Computed values

Compound & Case & Method & Remark & Reaction enthalpy at 298 K [eV] \\
\hline
the reaction Ti(N(CH3)2)3Cp(g) + 2 H2(g) + 2 SiH4(g) → TiSi2(s) + 3 HCN(g) + 8 CH4(g) & - & ωB97M-V with measured sublimation enthalpies and rev-vdW-DF2's formation energy of the solid & this method missed its lab check & -3.14 \\
gas–solid reaction 5 TiI4(g) + 4 SiCl4(g) + 18 H2(g) → Ti5Si4(s) + 16 HCl(g) + 20 HI(g) & - & ωB97M(2) with measured sublimation enthalpies and rev-vdW-DF2's formation energy of the solid & the same calculation in ωB97M-V missed its lab check & 25.38 \\
reaction 6 [AlH(CH3)2]2(g) + 1/2 [ScBr3]2(g) → Al3Sc(s) + 6 Al(CH3)3(g) + 3 Al(CH3)2Br(g) + 6 H2(g) & - & ωB97M-V with measured sublimation enthalpies and rev-vdW-DF2's formation energy of the solid & this method missed its lab check & 3.29 \\
net deposition reaction WCl$_5$ (g) + 5⁄2 CH$_3$CH(CH$_3$)OH (g) -> W (s) + 5⁄2 CH$_3$C(CH$_3$)O (g) + 5 HCl (g) & - & ωB97M(2) with measured sublimation enthalpies & the same calculation in ωB97M-V missed its lab check & 1.77 \\
reaction MoCp2Cl2(g) + SiH4(g) → Mo(s) + 2 CpH(g) + SiCl2(g) + H2(g) & - & CCSD(T) with measured sublimation enthalpies & - & 0.77 \\
reaction Ru(chd)(CO)3(g) + Al(C2H5)3(g) → RuAl(s) + chd(g) + 3 C2H4(g) + 3 CO(g) + 3/2 H2(g) & chd: 1,3-cyclohexadiene & CCSD(T) with measured sublimation enthalpies and rev-vdW-DF2's formation energy of the solid & - & 2.83 \\
reaction Rh(C2H4)2(acac)(g) + 1/2 CH3OH(g) → Rh(s) + Hacac(g) + 2 C2H4(g) + 1/2 HCHO(g) & Hacac: acetylacetone (enol), acac: acetylacetonate & CCSD(T) with measured sublimation enthalpies & - & 0.23 \\
reaction Ni(CH2CHCH2)Cp(g) + AlI3(g) → NiAl(s) + CpH(g) + 1/2 CH2CHCHCH2(g) + 1/2 C2H2(g) + 3/2 I2(g) & - & CCSD(T) with measured sublimation enthalpies and rev-vdW-DF2's formation energy of the solid & - & 2.92 \\
the reaction Ru(C6H6)(chd)(g) + 8 O3(g) → Ru(s) + 12 CO2(g) + 7 H2(g) & chd: 1,3-cyclohexadiene & ωB97M-V with measured sublimation enthalpies & this method missed its lab check & -65.88 \\
the reaction Ni(tmeda)Cl2(g) + 1/5 (CH3)3CNH2(g) → Ni(s) + 4/5 tmeda(g) + 7/10 C2H4(g) + 3/5 HCN(g) + 2 HCl(g) & tmeda: tetramethylethylenediamine & ωB97M-V with measured sublimation enthalpies & this method missed its lab check & 2.75 \\
the reaction 7 AlH3(N(CH3)3)(g) + 3 [CuI]3(g) → Cu9Al4(s) + 3 AlI3(g) + 7 N(CH3)3(g) + 21/2 H2(g) & - & CCSD(T) with measured sublimation enthalpies and rev-vdW-DF2's formation energy of the solid & - & -6.04 \\
the reaction 5 Ti(C6H6)2(g) + 9 SiH2Cl2(g) → Ti5Si3(s) + 10 C6H6(g) + 6 SiHCl3(g) + 6 H2(g) & - & ωB97M(2) with measured sublimation enthalpies and rev-vdW-DF2's formation energy of the solid & the same calculation in ωB97M-V missed its lab check & -7.11 \\